Calculated properties

Calculations on the decomposition of surface-bound MoOF₃ to surface-bound MoOF₂ and F on Mo(110) with 10.7 coadsorbed O atoms per nm² (1.12 nm² cell) with optB88-vdW//rev-vdW-DF2 (remark: the same calculation in rev-vdW-DF2 missed its lab check on clean surfaces' barriers; the layer rearranges into a higher form than its reference, and a lower one may exist; the layer has a lower arrangement that the search missed) yield an activation barrier from the adsorbed reactant of 0.72 eV. With optB88-vdW//rev-vdW-DF2, we obtain for the reaction C₂H₄* → 2 CH₂* on Si-terminated tetragonal MoSi₂(112) (remark: the same calculation in rev-vdW-DF2 missed its lab check) an activation barrier from the adsorbed reactant of 1.62 eV and an energy of the transition state relative to the gas-phase reactant of 0.33 eV. Calculations on the reaction (MeCp)* → cyclo[C(CH2)CHCHCHCH]* + H* on Ru(0001) with RPBE//rev-vdW-DF2 yield an activation barrier from the adsorbed reactant of 0.35 eV. Calculations on the reaction Ti(CH3CH(CH3)OH)(CH3CH(CH3)O)3N* → Ti(CH3CH(CH3)O)3N* + CH3CH(CH3)OH* on N/Ti-terminated TiN(100) with RPBE//rev-vdW-DF2 yield an activation barrier from the adsorbed reactant of 0.15 eV.